First-principles data

Formula, Symmetry, Case, Theory, Theoretical band gap [eV], expt.
BN, F-43m, "(110) surface plane, 7.7 Å thick film", HSE06@PBE, 3.93, "bulk BN (zincblende, F-43m): band gap = 6.4 eV (300 K)"